Computed values

Q: What does r2SCAN give for a neutral Cu vacancy (next to 4 Al and 8 Pt) in Pt3Cu2Al3 [P4mm] (32-atom cell, from the pure elements)?
A: The E_form is 0.64 eV.

Task: estimate the r2SCAN result for a neutral Al interstitial in Pd5Al3 [P63/mcm] (32-atom cell, Al-rich).
Answer: E_form -1.08 eV

Task: estimate the SevenNet-l3i5 (machine-learned potential) result for neutral antisite calcium on the scandium sublattice in Al1 Ca1 Pt2 Sc1 [I-4m2] (45-atom supercell, elemental reference states).
Answer: E_form 1.39 eV

Task: estimate the MACE-MPA-0 (machine-learned potential) result for a neutral missing zinc atom in Ba1 Sr2 Zn1 [P4mm] (32-atom supercell, elemental reference states).
Answer: E_form 0.71 eV

Q: What does PBEsol give for neutral lithium at an interstitial site in As2 Pt1 Rb2 [C2/c] (30-atom supercell, elemental reference states)?
A: The E_form is 0.38 eV.

Task: estimate the r2SCAN+rVV10 result for a neutral missing niobium atom (site 3 of 3) in Mo1 Nb3 S7 Se1 [R3m] (36-atom supercell, elemental reference states).
Answer: E_form 6.15 eV

Task: estimate the SCAN result for a neutral Sn vacancy in MnSn2SbO8 [Cmmm] (24-atom cell, from the pure elements) (remark: doubtful: it includes the strain energy of another functional's geometry).
Answer: E_form 9.09 eV

Task: estimate the PET-OMAD-S (machine-learned potential) result for neutral antisite bismuth on the palladium sublattice in Bi1 La2 Pd2 [P4/mbm] (30-atom supercell, elemental reference states).
Answer: E_form 0.64 eV

Q: What does SG4 give for neutral antisite tungsten on the hafnium sublattice (site 2 of 3) in C4 Hf3 Ti2 W3 [P3m1] (48-atom supercell, elemental reference states) (remark: doubtful: it includes the strain energy of another functional's geometry)?
A: The E_form is 0.42 eV.

Q: What does PBEsol give for neutral antisite tantalum on the niobium sublattice (site 3 of 3) in Nb5 Ta8 [P-1] (26-atom host supercell, Ta-rich regime)?
A: The E_form is 0.02 eV.

Task: estimate the PBEsol result for neutral antisite iridium on the tantalum sublattice in Au1 Ir2 Ta2 [P4/mbm] (30-atom supercell, elemental reference states).
Answer: E_form 1.11 eV

Task: estimate the PBEsol result for neutral boron at an interstitial site in Al4 La1 [I4/mmm] (25-atom host supercell, La-rich regime).
Answer: E_form 1.83 eV

Task: estimate the HSE06 result for a neutral Se-on-S antisite (site 1 of 2) in Pb6S2Se3Te [P3m1] (36-atom cell, from the pure elements) (remark: doubtful: it includes the strain energy of another functional's geometry).
Answer: E_form -0.09 eV

Q: What does r2SCAN give for neutral boron at an interstitial site in Al2 C2 Ta1 [P63/mmc] (40-atom supercell, elemental reference states) (remark: doubtful: it includes the strain energy of another functional's geometry)?
A: The E_form is 1.74 eV.

Task: estimate the HSE06 result for a neutral Cu vacancy (next to 8 Cu and 2 Zn) in YCu11Zn [P-1] (26-atom cell, from the pure elements) (remark: doubtful: it includes the strain energy of another functional's geometry).
Answer: E_form 0.77 eV

Task: estimate the r2SCAN result for a neutral As interstitial in SrAuAs [P-6m2] (36-atom cell, from the pure elements) (remark: doubtful).
Answer: E_form 1.74 eV